First-principles data

methyl-terminated amorphous SiO2 with residual OH (2.8 Si-CH3 and 1.4 OH per nm²), a model of SiOCH, reaction O-H* + Ru(chd)(CO)3 → O-Ru(CO)3(chd·H)* (Ru(chd)(CO)3 = tricarbonyl(1,3-cyclohexadiene)ruthenium) at a full inhibitor layer of acetic acid (bound by AcOH + OH* → C2H3O2* + H2O; 0.7 per nm²), 1.45 nm² cell by HSE06-D3(BJ)//r²SCAN+rVV10 (remark: not checked against measurements; a higher saddle may lie on the way; an unconfirmed saddle; one patch of a glass that a learned potential made; the slab may have a lower form) -> transition-state energy relative to the separated reactants 2.30 eV, surface reaction barrier starting from the adsorbed state 2.97 eV, increase in TS energy caused by the inhibitor, relative to the uninhibited surface, each at its best site 1.72 eV